Simulation summary

At the transition-state theory on r2SCAN+rVV10 level, the reaction MoO2Cl2 → MoO2Cl* + Cl* at a full inhibitor layer of (dimethylamino)trimethylsilane (bound by SiMe3(NMe2) → SiC3H9* + C2H6N*; 1.2 per nm²) on (110)-oriented W with a (2×1) superstructure of O in threefold hollows (one O per two surface W atoms) (lateral cell area 1.70 nm², under 10 Pa of gas) (remark: not checked against measurements; an unconfirmed saddle; the product can fall back, so it assumes a further step that takes 1 s; with estimated vibrations) shows a log10 of the net turnover frequency in s⁻¹ at 250 °C, neglecting competing reactions of 2.4, a log10 of the net turnover frequency in s⁻¹ at 400 °C, neglecting competing reactions of 1.9 and a log10 of the net turnover frequency in s⁻¹ at 550 °C, neglecting competing reactions of 1.0.
At the RPBE//r2SCAN+rVV10 level, the reaction WF5* + H2 → WHF4* + HF on TiN(111) covered by a full O layer sitting where the next N layer would be, one-third H-terminated, with the O-WF5* formed by O-H* + WF6 → O-WF5* + HF (supercell area of 0.93 nm²) (remark: not checked against measurements) shows an activation barrier from the adsorbed state of 1.95 eV, a TS energy relative to separated reactants of 1.95 eV, an energy of the adsorbed products relative to the separated reactants of 1.12 eV, a net reaction energy with reactants and products at infinite separation of 1.13 eV and an energy required to desorb the gaseous product of 0.01 eV.
According to transition-state theory on optB88-vdW//r2SCAN+rVV10, (1-ethyl-1,4-cyclohexadiene)(ethylbenzene)ruthenium adsorbed on clean, unfunctionalized surface of amorphous HfO2 (supercell area of 1.19 nm²) (remark: not checked against measurements; one patch of a glass that a learned potential made) has a molecular desorption activation energy from the local Arrhenius slope at 250 °C of 1.61 eV, a log10 k_des (k_des in s⁻¹) for desorption of the intact molecule at 150 °C of -0.7, a log10 k_des (k_des in s⁻¹) for desorption of the intact molecule at 250 °C of 3.0, a log10 k_des (k_des in s⁻¹) for desorption of the intact molecule at 350 °C of 5.5 and a log10 k_des (k_des in s⁻¹) for desorption of the intact molecule at 450 °C of 7.3.
At the RPBE//r2SCAN+rVV10 level, the reaction C4H9S* → C4H9* + S* at a full inhibitor layer of butanethiol (bound by BuSH → C4H9S* + H*; 2.5 per nm²) on pristine (100) surface of TiC (supercell area of 1.21 nm²) (remark: r2SCAN+rVV10 missed its lab check on layers' densities and losses; a product that is written as adsorbed lies loose; the products may lie far above their lowest places) shows a reaction energy with products adsorbed of 0.66 eV.
At the ωB97M-V//r2SCAN+rVV10 level, the reaction Mo(NMe2)3* + H2 → MoH(NMe2)2* + HNMe2 on methylated amorphous SiO2 (a model of SiOCH), with 2.8 Si-CH3 and 1.4 OH per nm², carrying the product of O-H* + Mo(NMe2)4 → O-Mo(NMe2)3* + HNMe2 (supercell area of 1.45 nm²) (remark: not checked against measurements; a bond of the adsorbed molecule is much longer than in the gas; one patch of a glass that a learned potential made; the reference surface isn't in its lowest form; the reference surface relaxed to a lower form; the slab may have a lower form) shows an activation barrier from the adsorbed state of 0.95 eV.
According to transition-state theory on rev-vdW-DF2//r2SCAN+rVV10, the reaction C6H5S* + H2O → PhSH + OH* at a full inhibitor layer of benzenethiol (bound by PhSH → C6H5S* + ½ H2; 1.9 per nm²) on Ru(0001) (clean surface) (lateral cell area 1.57 nm², under 10 Pa of gas) (remark: r2SCAN+rVV10 missed its lab check on layers' densities and losses; the loss may only thin the layer) has a log10 of the net turnover frequency in s⁻¹ at 150 °C, neglecting competing reactions of -34.3, a log10 of the net turnover frequency in s⁻¹ at 250 °C, neglecting competing reactions of -26.2, a log10 of the net turnover frequency in s⁻¹ at 350 °C, neglecting competing reactions of -20.8 and a log10 of the net turnover frequency in s⁻¹ at 450 °C, neglecting competing reactions of -16.9.
At the transition-state theory on optB88-vdW//r2SCAN+rVV10 level, H2 adsorbed on amorphous MoO3 with 4.1 OH per nm² (a model of molybdenum's native oxide), carrying the product of O-H* + Ru(EtCp)(dmpd) → O-Ru(EtCp)* + Hdmpd (lateral cell area 1.46 nm², under 10 Pa of gas) (remark: not checked against measurements; one patch of a glass that a learned potential made; the precursor's own reaction is doubtful) shows a log10 θeq of the intact molecule at 250 °C, neglecting reactions of -6.8.
According to optB88-vdW//r2SCAN+rVV10, the reaction N-H* + Mn(EtCp)2 → N-Mn(EtCp)* + EtCpH (Mn(EtCp)2 = bis(ethylcyclopentadienyl)manganese) on amorphous Si3N4 with surface densities of 4.3 NH2 and 4.3 NH per nm² (supercell area of 1.16 nm²) (remark: r2SCAN+rVV10 missed its lab check on barriers; crowded by its periodic images; includes a change of spin, on which the methods differ by about 1 eV; its edge-sharing tetrahedra may be unusually reactive; one patch of a glass that a learned potential made; the slab has a lower form) has an activation barrier from the adsorbed state of 1.70 eV.
At the transition-state theory on HSE06-D3(BJ)//r2SCAN+rVV10 level, the reaction O-H* + AlMe2(OiPr) → O-AlMe2* + iPrOH (AlMe2(OiPr) = isopropoxodimethylaluminium) at a full inhibitor layer of (dimethylamino)trimethylsilane (bound by SiMe3(NMe2) + H* → SiC3H9* + C2H7N; 2.7 per nm²) on a-Al2O3 slab with 7.2 surface OH per nm² (lateral cell area 1.11 nm², under 10 Pa of gas) (remark: not checked against measurements; one patch of a glass that a learned potential made; the slab has a lower form; the top may be a constrained point on the way into the layer; with estimated vibrations) shows a log10 of the net turnover frequency in s⁻¹ at 150 °C, neglecting competing reactions of -2.1, a log10 of the net turnover frequency in s⁻¹ at 250 °C, neglecting competing reactions of -2.5 and a log10 of the net turnover frequency in s⁻¹ at 350 °C, neglecting competing reactions of -2.9.
According to r2SCAN+rVV10, the reaction Ru(EtCp)* + H2 → RuH* + EtCpH on hydroxylated monoclinic ZrO2(-111), with 4.5 bridging OH per nm², carrying the product of O-H* + Ru(EtCp)(dmpd) → O-Ru(EtCp)* + Hdmpd (supercell area of 1.33 nm²) (remark: not checked against measurements; a barrierless path may exist; from a constrained structure, not a true saddle) has a TS energy relative to separated reactants of 0.10 eV.
At the RPBE//r2SCAN+rVV10 level, the reaction HfCp2Me2 → HfC6H8* + C5H5* + CH3* (in which further bonds part too; HfCp2Me2 = bis(cyclopentadienyl)dimethylhafnium) on Mo(110) (clean surface) (supercell area of 1.12 nm²) (remark: not checked against measurements; other bonds change too) shows a reaction energy from the separated reactants to the adsorbed products, with the surface annealed of -0.68 eV.
According to r2SCAN+rVV10, the reaction [C6H5N]H* + Hf(NMe2)4 → [C6H5N]Hf(NMe2)3* + HNMe2 (Hf(NMe2)4 = tetrakis(dimethylamido)hafnium) at a full inhibitor layer of aniline (bound by aniline → C6H6N* + ½ H2; 3.9 per nm²), less one molecule per cell, on bare Cu(100) (1.01 nm² cell) has a Bader net atomic charge of the reacting H at the saddle point of 0.46 e and a Bader net atomic charge of the reacting Hf at the saddle point of 2.48 e.
At the r2SCAN+rVV10 level, MoCl5 adsorbed on Si(110) at 1 ML H coverage (one H on every top-layer Si) (supercell area of 1.25 nm²) (remark: not checked against measurements) shows a molecular adsorption energy, E(surface + molecule) − E(surface) − E(molecule) of -0.49 eV.
According to transition-state theory on r2SCAN+rVV10, the reaction O-H* + Hf(NMe2)4 → O-Hf(NMe2)3* + HNMe2 (Hf(NMe2)4 = tetrakis(dimethylamido)hafnium) at a full inhibitor layer of (dimethylamino)trimethylsilane (bound by SiMe3(NMe2) + H* → SiC3H9* + C2H7N; 2.8 per nm²), less one molecule per cell, on hydroxylated w-ZnO(0001) with 5.6 bridging OH nm⁻² (lateral cell area 1.44 nm², under 10 Pa of gas) (remark: not checked against measurements; other bonds change too; the polar slab has an unscreened field; with estimated vibrations) has an Arrhenius parameter Ea for the rate constant from the adsorbed state at 250 °C of 0.65 eV, a lg(A/s⁻¹) for the forward reaction of the adsorbed reactant, T = 250 °C of 13.1, a log10[k(250 °C)/s⁻¹] for the adsorbed precursor state reacting of 6.8, a log10(k_−1/s⁻¹) for the reverse step at 250 °C of 9.4 and a log10 of the probability of reaction per gas-surface collision at 250 °C of -0.1.